When SiH<sub>3</sub>SiH<sub>2</sub> adsorbed on Mo(110) already carrying 5.3 I adatoms per square nanometre (lateral cell area: 1.12 nm²) is calculated with RPBE//rev-vdW-DF2 (remark: the same calculation in rev-vdW-DF2 missed its lab check on clean surfaces; the layer rearranges into a higher form than its reference, and a lower one may exist; an adsorbate has partly split; an adsorbed state may be short-lived), the energy of formation from SiH<sub>4</sub>(g) and H<sub>2</sub>(g) is -0.25 eV and the change in adsorption energy relative to the clean surface (positive = weaker binding) is 1.34 eV.
When a single Fe atom adsorbed on Ir(111) is calculated with GGA-PBEsol (remark: the same calculation in r2SCAN+rVV10 missed its lab check on metal adatoms), the atomic adsorption energy with respect to the isolated atom (negative means binding) is -4.895 eV.
We ran r²SCAN on Ag migration by the vacancy mechanism in Ru2Al3 (I4/mmm) (on Ru's site, paired with a vacancy of Ru) (remark: not checked against measurements; an upper bound; activation energies built on it missed their lab check) and found that its migration barrier within the (001) plane is 3.40 eV, its upper bound on the barrier to 3D long-range migration, E<sub>m</sub> is 6.74 eV and its energy of the highest solute–vacancy exchange transition state above the lowest-energy solute–vacancy pair is 2.20 eV.
When migration of the Pt<sub>W</sub>–V<sub>W</sub> pair in W (wolfram) (path: the lowest for long-range travel) is calculated with r²SCAN, the migration energy is 1.93 eV.
When an O atom (bonded to 2 Ga and 1 Zn; 2.64 Å from the defect) at an O vacancy holding one H (charge +1; as H on metal; the missing O was bonded to 3 Ga; nearest metals Ga at 1.6 Å, Ga at 2.7 Å, Ga at 3.2 Å, Ga at 3.4 Å and Zn at 3.4 Å) in amorphous gallium zinc oxide with an atomic Ga:Zn ratio of 2:1 is calculated with LAK on r2SCAN geometries (remark: such values missed their lab check; a learned potential made the glass), the ¹⁷O quadrupole coupling constant (C_Q) is 4.19 MHz.
We ran r2SCAN+rVV10//rev-vdW-DF2 on the reaction AlH(CH3)2* → Al(CH3)2* + H* on Al-terminated γ-TiAl(110) precovered with 17.5 Al per nm² (1.37 nm² cell) (remark: this method puts whole depositions too far uphill; an adsorbed state may be short-lived; the slab's lower magnetic state isn't used) and found that its ΔE of reaction with adsorbates at infinite separation is 0.36 eV.
We ran r2SCAN+rVV10 on rescaled r2SCAN geometries on one P atom captured by the Si monovacancy in Ni<sub>2</sub>Si (dinickel silicide) (No. 62) (remark: not checked against measurements; the lowest interstitial has a host atom off its site, which may take a high barrier to reach; in the undisturbed crystal it would dissolve less, bind to vacancies more strongly and perhaps move faster) and found that its log₁₀(N<sub>vac</sub>/N<sub>host</sub>) for a trapped P fraction of 0.5 at T = 100 °C is -70.0, its log₁₀(N<sub>vac</sub>/N<sub>host</sub>) for a trapped P fraction of 0.5 at T = 400 °C is -39.1 and its log₁₀(N<sub>vac</sub>/N<sub>host</sub>) for a trapped P fraction of 0.5 at T = 800 °C is -24.8.
When C_O-H complex near the a-HfO<sub>2</sub>/a-InGaZnO<sub>4</sub> interface (a-InGaZnO<sub>4</sub> side of interface 1, d = 3.1 Å) is calculated with HSE (remark: one site in one model; includes a wider rearrangement of the stack; its depth differs with its charge; the passivant doesn't stay bonded at the defect; not checked against measurements), the hydrogen binding energy (positive when bound, relative to the free atom) for a charge-conserving reaction at q = +4 is 2.31 eV and the hydrogen binding energy (positive when bound, relative to the free atom) for a charge-conserving reaction at q = +3 is 2.96 eV.
We ran HSE on the Ga–P complex (Ga<sub>Si</sub>–P<sub>Si</sub>) in α-quartz silicon(IV) oxide (No. 154) (charge +1, spin 1/2, about C1 symmetry, nucleus: Si with 4 O at 1.60 to 1.64 Å, 3.87 Å from the atom with the most spin) (remark: HSE06, which gave the structure, may spread the hole too far; the isotropic part lacks core polarization) and found that its weakest principal silicon-29 hyperfine coupling is 2.66 MHz, its ²⁹Si principal hyperfine coupling constant (intermediate in magnitude) is 4.17 MHz and its ²⁹Si principal hyperfine coupling constant of largest magnitude is 4.26 MHz.
When the Sb–vacancy complex (Sb<sub>Ge</sub>–V<sub>Ge</sub>) in Ge (germanium) (charge-state-specific ground-state geometry) is calculated with r²SCAN (remark: the spin is unsure), the algebraically smallest eigenvalue of P<sub>ij</sub>, the elastic dipole tensor, in the -1 charge state with E<sub>F</sub> at the valence-band edge (positive if the crystal expands) is -5.9 eV, the P<sub>2</sub> (principal elastic dipole components ordered P<sub>1</sub> ≤ P<sub>2</sub> ≤ P<sub>3</sub>, positive = expansive), q = -1, E<sub>F</sub> = E<sub>VBM</sub> is -5.9 eV and the P<sub>1</sub> in the -1 charge state for E<sub>F</sub> = E<sub>v</sub> (elastic dipole principal values ordered P<sub>1</sub> ≥ P<sub>2</sub> ≥ P<sub>3</sub>, positive for dilatation of the crystal) is 0.4 eV.
We ran LAK on r2SCAN geometries on an O atom (bonded to 1 Ga and 2 Zn; 3.10 Å from the defect) at an O vacancy (charge 0; the missing O was bonded to 1 Ga and 3 Zn; nearest metals Zn at 1.4 Å, Ga at 1.7 Å, Zn at 1.9 Å, Zn at 2.4 Å and Zn at 3.4 Å) in amorphous Ga-Zn oxide (Ga:Zn = 1:2) (remark: such values missed their lab check; a learned potential made the glass) and found that its ¹⁷O quadrupole coupling constant (C_Q) is 4.34 MHz.
When an unsupported nanowire of diameter 1.08 nm with its axis along [100], made of Al1 Sc1 (No. 221) (wire stoichiometry Al<sub>8</sub>Sc<sub>8</sub>, 16 atoms in the 1D unit cell) is calculated with r²SCAN, the N<sub>broken</sub>/N<sub>bulk</sub> for bonds no longer than 3.51 Å in the ideal cut is 27 % and the undercoordinated atom fraction (as cut, before relaxation) is 75 %.